Computed values

r²SCAN run on AgPt6Fe in P4/mmm, no. 123 finished: CIELAB lightness L* = 88, CIELAB a* = -1, b* value = 1, chroma (C*ab) = 2
r2SCAN+rVV10 shifted to the HSE06 gap run on C10H15LiO2S in P-1 finished: direct optical absorption onset E_onset at 1 μm⁻¹ = 5.01 eV, calculated absorption onset energy minus bandgap = 0.02 eV, direct optical absorption onset E_onset at 10 μm⁻¹ = 5.07 eV, direct absorption coefficient at 589 nm = 0.00 per μm, ideal solar cell efficiency for a 0.5 μm thick absorber with direct absorption only = 0.0 %
r²SCAN run on AuCoLaGe2 in I-4m2, no. 119 (remark: metallic, and in good metals electrons carry most of the heat) finished: ratio of bulk modulus to shear modulus = 1.75, longitudinal elastic wave velocity (vl) = 4.43 km s⁻¹, shear wave velocity = 2.52 km s⁻¹, average sound speed v_avg = 2.80 km s⁻¹, characteristic Debye temperature Θ = 311 K, minimum phonon thermal conductivity = 0.73 W/m·K
r²SCAN run on ordered Hf0.25Zr0.75 in Imm2, no. 44 finished: electric field gradient Vzz at Hf = 10.3 ×10²¹ V/m², Hf quadrupolar asymmetry parameter ηQ = 0.06, Hf quadrupolar coupling magnitude = 838 MHz, highest Hf NQR frequency = 179 MHz
r2SCAN+rVV10 run on AuTlSe in Imma, no. 74 finished: CIELAB lightness L* = 71, CIELAB a* = -1, b* value = -2, chroma (C*ab) = 2
r2SCAN+rVV10 run on OsCs2O5 in Fmm2, no. 42 finished: average Bader charge of Cs = 0.91 e, average Bader charge of Os = 2.84 e, average Bader charge of O = -0.93 e
r2SCAN+rVV10 run on C16H12Cd3N2O16 in P-1 finished: CBM effective mass = 4.90 m_e
r²SCAN run on IrZr3Y3Te2 in P-62m, no. 189 finished: ε1 at 633 nm = -0.97, ε″(633 nm) = 14
r²SCAN run on HfN in P63/mmc, no. 194 finished: ε1 at 633 nm = -8.5, ε″(633 nm) = 33
r²SCAN run on AlCo2La in P63/mmc, no. 194 finished: unscreened free-electron (Drude) plasma energy = 3.83 eV, minimum unscreened ħω_p over polarizations = 3.20 eV, lowest volume plasmon energy Ep = 12.54 eV, plasmonic quality factor −ε1/ε2 at 633 nm = 0.40, solar absorptivity of the opaque material = 41 %, daylight transmittance of a 10 nm film = 32 %
r²SCAN run on Ir3WV2 in P4/mmm, no. 123 finished: atomic volume = 14 Å³ per atom
r2SCAN+rVV10 run on C10H9Cl2N3O5 in P-1 finished: 2p-projected electron count per N site in the occupied bands = 3.4, N 2p-band center vs. VBM (occupied states) = -5.64 eV, 3p-projected electron count per Cl site in the occupied bands = 5.0, Cl 3p-band center vs. VBM (occupied states) = -3.60 eV
r²SCAN run on cubic GeS in Fm-3m, no. 225 finished: Im ε_inter at ħω = 3 eV = 22, Im ε_inter at ħω = 5 eV = 5.8
r2SCAN+rVV10 run on RbKTe in Pnma finished: average Bader charge of Rb = 0.76 e, average Bader charge of K = 0.76 e, average Bader charge of Te = -1.52 e
HSE06 run on C2H6N8O3Pb in P21/c, no. 14 finished: calculated minimum direct band gap = 5.32 eV, calculated energy gap including spin-orbit interaction = 5.10 eV, calculated direct band gap with SOC = 5.14 eV
r²SCAN run on Pd8Hf in I4/mmm, no. 139 finished: 5d-projected electron count per Hf site in the occupied bands = 2.6, occupied Hf 5d band centre relative to EF = -3.16 eV, 4d-projected electron count per Pd site in the occupied bands = 9.3, occupied Pd 4d band centre relative to EF = -2.64 eV
r²SCAN run on GaRu in C2/m, no. 12 finished: Im ε_inter at ħω = 3 eV = 13, Im ε_inter at ħω = 5 eV = 9.2
r²SCAN run on Ir4Eu3Ge4 in I-43m, no. 217 finished: largest spin magnetic moment in an atom-centered sphere = 6.76 μ_B
HSE06 run on BaSnSeS in P63mc finished: calculated VBM–CBM gap = 1.1 eV
r2SCAN+rVV10 run on Bi3Ca6O in Cmc21, no. 36 finished: atomic volume = 33 Å³ per atom
r²SCAN run on Al3PdIr2Zr3 in P-62m, no. 189 finished: minimum Pd–Al interatomic distance = 2.56 angstrom, minimum Ir–Al interatomic distance = 2.71 angstrom, minimum Zr–Ir interatomic distance = 2.79 angstrom
HSE06 run on UCu2KBr8 in P-1, no. 2 finished: calculated minimum direct band gap = 0.19 eV
r²SCAN run on ZnAu3Ca2Si4 in P-4m2, no. 115 finished: electric field gradient Vzz at Ca = 1.45 ×10²¹ V/m², Ca quadrupolar asymmetry parameter ηQ = 0.01, Ca quadrupolar coupling magnitude = 1.43 MHz, highest Ca NQR frequency = 0.307 MHz, electric field gradient Vzz at Zn = -3.42 ×10²¹ V/m², Zn quadrupolar asymmetry parameter ηQ = 0.00
r2SCAN+U run on FeZnSiO4 in Cmcm, no. 63 finished: formation energy per atom = -2.2 eV atom⁻¹
r²SCAN run on BiAgSrF6 in P42nm, no. 102 finished: 2p-projected electron count per F site in the occupied bands = 5.7, F 2p-band center vs. VBM (occupied states) = -3.82 eV
r2SCAN+rVV10 run on NiBaSb in P213, no. 198 finished: unscreened free-electron (Drude) plasma energy = 1.52 eV, lowest volume plasmon energy Ep = 11.39 eV, plasmonic quality factor −ε1/ε2 at 633 nm = 0.00, solar absorptivity of the opaque material = 55 %, daylight transmittance of a 10 nm film = 41 %, interband ε2 averaged over 800–2500 nm = 19
r²SCAN run on ZnPdNb in Cmcm, no. 63 finished: ε1 at 633 nm = -14, ε″(633 nm) = 21
r²SCAN run on AlTi in Pmma, no. 51 finished: fractional change in magnetic moment per fractional change in volume = 1.64, inverse volume compressibility = 115 GPa; vs measured: AlTi (γ, P4/mmm): bulk modulus = 111 GPa
r²SCAN run on Sn3NiSr2 in Fmmm, no. 69 finished: density of states at the Fermi level = 0.48 per eV per atom
r²SCAN run on Fe5Mn24 in Fmm2, no. 42 finished: Mn 3d contribution to N(EF) in states per eV per Mn atom = 0.58, Fe 3d contribution to N(EF) in states per eV per Fe atom = 1.01
r²SCAN run on NpLi8O6 in R-3, no. 148 finished: magnetic moment = 0.2 μB/atom
r2SCAN+rVV10 run on La6SnSe5 in C2/m finished: mean La Bader volume = 23.9 Å3, mean Sn Bader volume = 41.8 Å3, mean Se Bader volume = 33.5 Å3